r2SCAN+rVV10 gives monoclinic Ge9Sn in #13 a net spin moment of 0.00 Bohr magnetons per atom. r2SCAN gives tetragonal AlFeSi in #107 (remark: the magnetic order is undecided) a net spin moment of 0.00 Bohr magnetons per atom.